PdAu14In in Amm2 by r2SCAN → Bader volume averaged over Pd sites 16.2 Å³, Bader volume averaged over Au sites 17.8 Å³, Bader volume averaged over In sites 14.9 Å³
Nb2CoNi3 in P63/mmc by r2SCAN → Bader volume averaged over Nb sites 14.2 Å³, Bader volume averaged over Co sites 12.1 Å³, Bader volume averaged over Ni sites 12.1 Å³